Computed values

DFT-r2SCAN predicts that trigonal Co₃Fe₂Pd₃ (P3m1, no. 156) has a bulk modulus of 182 GPa.
r2SCAN+D3(BJ)-ATM gives a tetragonal ordered Sr₀.₅Ca₀.₅O(110) slab (P4/mmm, no. 123) (17.4 Å film) a theoretical smallest direct gap of 3.025 eV.
PBEsol+DMFT predicts that neutral antisite Ir on the Mn sublattice in tetragonal IrMnO₄ (I4₁md, no. 109) (24-atom cell) has a largest lasting moment of a d shell in the paramagnet of 2.935 μB and a largest instantaneous moment of a d shell of 3.136 μB.
DFT-HSE06 predicts that Lu2ZrO5 (Cmcm) has a formation energy of -3.7 eV/atom.
DFT-HSE06 gives a tetragonal F₂OSb₂Sr₂Zr₂(100) slab (I4/mmm, no. 139) (6.5 Å film) a density of states within about 0.2 eV of the Fermi level of 0.259 states/eV per atom.
DFT-PBEsol predicts that Pd incorporated on the Mn sublattice in rhombohedral Ga₄Mn (R3̄m, no. 166) (1 in 6) has a lattice constant a of 7.856 Å, a lattice constant c of 4.804 Å, a mean distance from the doped site to its 8 nearest neighbours of 2.469 Å and a change in volume per atom of 1.962 %.
SevenNet-l3i5 (machine-learned potential) gives orthorhombic lithium hypomanganate (Pmn2₁, no. 31) a bulk modulus of 63 GPa.
DFT-r2SCAN predicts that tetragonal AlIrO₄ (I4₁md, no. 109) has a density of 8.058 g/cm³, a mean distance to the nearest neighbour of 1.885 Å, a lattice constant a of 6.255 Å, a lattice constant c of 5.965 Å and a mean distance from Al to its 6 nearest neighbours of 1.897 Å.
DFT-PBEsol gives a monoclinic strontium tellurate(001) slab (C2/c, no. 15) (4.1 Å film) a surface energy of 0.5 J/m2.
EAM (force field) gives NiPtAg4Cu10 (Pm) a bulk modulus of 121 GPa.
DFT-HSE06 gives WAl2 (Fmmm) a theoretical band gap of 0.0 eV.
As measured, undoped InS (β, orthorhombic, Pnnm) has a band gap of 2.07 eV (indirect). DFT-PBEsol gives Si incorporated on the S sublattice in orthorhombic indium(II) sulfide (Pnnm, no. 58) (1 in 16) a theoretical widest gap near the Fermi level of 0.939 eV and a theoretical gap between filled and empty levels of 0.939 eV.
DFT-r2SCAN gives AgAlSnSe4 (Imma) a volume of 24 Å³/atom.
SG4 gives a monoclinic PtTa₅(100) slab (C2/m, no. 12) (9.6 Å film) (remark: doubtful: the cells may differ in a second way, such as a distortion that only some of them made, so their differences needn't come from the stated change) a density of states within about 0.2 eV of the Fermi level of 1.178 states/eV per atom.
PET-OMat-S (machine-learned potential) predicts that a neutral vacancy on the Zn sublattice (site 3 of 4) in monoclinic AgCu₄Zn₈ (C2/m, no. 12) (26-atom cell, from the pure elements) has a formation energy of 0.9 eV.
r2SCAN+SOC gives the (10-10) surface of MgCdZnS3 (P63mc) (6.9 Å film) (remark: doubtful: it includes the strain energy of another functional's geometry) a surface energy of 0.8 J/m2.